r2SCAN run on Mn2GeS4 in I-42m, tetragonal (remark: doubtful: it relaxed to a cell whose proportions differ from the given one's by over 8%) finished: lowest optical phonon at the zone centre (negative if imaginary) = 89.34 cm⁻¹
GFN1-xTB (tight binding) run on tungsten molybdenum selenide (W3MoSe8) in P-6m2, hexagonal, -1.2% biaxial strain in the (0001) plane (remark: doubtful: it relaxed to a cell whose proportions differ from the given one's by over 8%) finished: lowest optical phonon at the zone centre (negative if imaginary) = 16.37 cm⁻¹
PBEsol run on intermetallic CaAgZn2Al in Imm2, orthorhombic finished: lowest optical phonon at the zone centre (negative if imaginary) = 88.55 cm⁻¹
SevenNet-0 (machine-learned potential) run on intermetallic RhAl3 in Pm-3n, cubic finished: lowest optical phonon at the zone centre (negative if imaginary) = 108.5 cm⁻¹